Simulation summary

[MACE-MPA-0 (machine-learned potential)] trigonal As2GaIn2Sb in P-3m1, no. 164: average volume per atom = 23.7 Å³/atom
[r²SCAN] hexagonal MoNi6Si6 in P6/mmm, no. 191, +2.4% biaxial strain in the (0001) plane: average volume per atom = 12.0 Å³/atom